SevenNet-l3i5 (machine-learned potential) predicts that Mg3Hf2ZrO9 (magnesium hafnium zirconium oxide) (space group #65) has a volume of 13.9 Å³ per atom. HSE12s gives SrPdAg4 intermetallic (space group #187) a calculated band gap of 0.00 eV.